orthorhombic Sr3PtAlIn2Sn2 (Amm2)
functional: r2SCAN
mean distance from Al to its 6 nearest neighbours: 2.915 Å

orthorhombic ZnAlGaSe4 (Imma)
functional: PBEsol
mean distance from Al to its 6 nearest neighbours: 2.551 Å